Computed values

monoclinic ZrO2, Cl_O–H_i complex, charge -1, spin 1/2, on the O site with 3 Zr at a mean 2.09 Å, about C1 symmetry, nucleus: Zr with 7 O at 2.05 to 2.28 Å, 3.17 Å from the atom with the most spin
functional: HSE06
remark: hardly checked against measurements for such a metal; the orbital term is left out, and may be large; the isotropic part lacks core polarization
⁹¹Zr anisotropic hyperfine coupling constant b (A∥ = a + 2b): -4.39 MHz

HfZrO4 (Pc), Al on Zr's site next to Ti on Hf's site, polar orthorhombic phase, Hf and Zr in alternate (001) planes, charge -2, spin 1/2, about C1 symmetry, nucleus: Zr with 7 O at 2.05 to 2.23 Å, 3.4 Å from the atom with the most spin
functional: HSE06
remark: hardly checked against measurements for such a metal; the isotropic part lacks core polarization
⁹¹Zr anisotropic hyperfine coupling constant b (A∥ = a + 2b): 0.28 MHz